Computed values

Formula, Symmetry, Theory, Bulk modulus [GPa]
Rb2MnCl6, #225, r2SCAN+U+rVV10, 19